Calculated properties

With r2SCAN on HSE06 geometries, we obtain for N on B's site next to N on B's site in h-BN (P63/mmc) (at the measured lattice, charge -1, spin 1/2, about C1 symmetry, nucleus: B with 3 N at 1.43 to 1.45 Å, 2.43 Å from the atom with the most spin) (remark: a lower, rearranged state exists) a quadrupole coupling eQVzz/h of ¹¹B of 3.60 MHz and a net spin on the atom (in its Voronoi cell) of 0.013 electrons.